thortveitite-type In2Si2O7 by PBEsol → G_VRH 63.28 GPa, VRH Young's modulus 167.9 GPa, Poisson's ratio (Voigt–Reuss–Hill average) 0.327, isotropic aggregate V_P 7.027 km s⁻¹, transverse elastic wave velocity in the polycrystal 3.564 km s⁻¹